Computed values

DFT (r2SCAN) gives a substitutional potassium impurity at the strontium site (K_Sr) in Al4NiPt3Sr2 (space group #21) (1 out of 6) an energy of substitution of 1.85 eV.
hybrid DFT (HSE06) predicts that Al6Ni5Pt (010) (space group #65) (18.5 Å thick film) has a theoretical band gap of 0.00 eV.
MVS predicts that Sr3Hf2O7 (space group Ccce) has a theoretical largest Eg near the Fermi energy of 5.041 eV and a theoretical energy of the lowest unoccupied state relative to the highest occupied state of 5.041 eV.
DFT-PBEsol gives Cu substituting for Co in Co2ZnGe (space group P4/mmm) (1 in 16) an energy of substitution of 0.68 eV.
DFT (r2SCAN) predicts that CaAu4Cd2 (space group I4/mmm) has a density of states N(E) averaged over approximately EF ± 0.2 eV of 0.256 states/eV per atom.
hybrid DFT (HSE06) predicts that a (001) thin film of Pt4YGe (slab thickness of about 14 Å, indexed in the ordered cell, Y atoms nearest the surface replaced with Lu) has a theoretical band gap of 0.00 eV.
DFT (r2SCAN) gives a substitutional arsenic impurity at the phosphorus site (As_P) in ZnPd5P (space group #123) (1 out of 4) an energy of substitution of 0.65 eV.
N12-SX gives the (0001) surface of cesium hexachlorocerate(IV) (space group #164) (6.0 Å thick film) an ionization potential of 7.85 eV.
r²SCAN+D3(BJ) gives In substituting for Re in Nb2WReSe8 (space group Pmm2) (1 in 4) a lattice parameter a of 3.429 Å, a b-axis lattice constant of 12.88 Å, a unit-cell edge length c of 5.895 Å, an average distance from the dopant site to its 6 nearest neighbors of 2.725 Å and an atomic volume change ΔΩ/Ω0 of 2.801 %.
DFT-PBEsol predicts that Rh6Ca2B (space group #225) has a density of states N(E) averaged over approximately EF ± 0.4 eV of 0.812 states/eV per atom.
DFT-PBEsol gives a substitutional hafnium impurity at the zirconium site (Hf_Zr) (next to 2 N and 2 O) in Zr8N3O2 (space group #12) (1 out of 16) an energy of substitution of 0.16 eV.
DFT-PBEsol predicts that Al5Zn2Ba (space group #71) has a lowest zone-centre optic mode frequency (negative when imaginary) of 78.81 1/cm.